Simulation summary

| crystal | symmetry | method | centroid of the Sr-projected phonon DOS [1/cm] | centroid of the Mn-projected phonon DOS [1/cm] | centroid of the Hf-projected phonon DOS [1/cm] | centroid of the O-projected phonon DOS [1/cm] |
|---|---|---|---|---|---|---|
| Sr2MnHfO6 | I4/m, No. 87 | r2SCAN+U | 130 | 351 | 172 | 412 |